{"formula": "ScAlN2", "sg": "P3m1, no. 156", "case": "under 5 GPa", "xc": "GGA-PBEsol", "lattice parameter a [Å]": 3.314, "lattice constant c [Å]": 5.004, "calculated density [g/cm3]": 3.488, "mean NN distance [Å]": 1.924}
{"formula": "Zn2SSe", "sg": "P3m1", "case": "at 3 GPa", "xc": "GGA-PBE", "lattice parameter a [Å]": 3.890, "lattice constant c [Å]": 12.76, "calculated density [g/cm3]": 4.803, "mean NN distance [Å]": 2.365, "smallest first-neighbour distance of selenium [Å]": 2.414, "largest Se–ligand distance in the first coordination shell [Å]": 2.451}
{"formula": "anatase-type stannic oxide", "observed": "SnO2 (cassiterite, tetragonal, P42/mnm): density 6.992 g/cm³ (X-ray)", "xc": "GGA-PBEsol", "lattice parameter a [Å]": 4.014, "lattice constant c [Å]": 10.25, "calculated density [g/cm3]": 6.062, "mean NN distance [Å]": 2.064}
{"formula": "In4NPAs2", "sg": "Cm, no. 8", "case": "biaxially strained by +2% in the (001) plane", "xc": "GGA-PBE", "lattice parameter a [Å]": 13.95, "lattice constant b [Å]": 4.210, "lattice constant c [Å]": 7.061, "calculated density [g/cm3]": 5.354, "mean NN distance [Å]": 2.424, "smallest first-neighbour distance of indium [Å]": 2.210}